orthorhombic Ti₂GeSi₃ (space group Pmmn), elements: metals; DFT-r2SCAN; energy of the cheapest swap of two unlike atoms: -0.02 eV
rhombohedral HfTiC₂ (hafnium titanium carbide) (space group R3̄m), elements: metals; DFT-r2SCAN; energy of the cheapest swap of two unlike atoms: 0.11 eV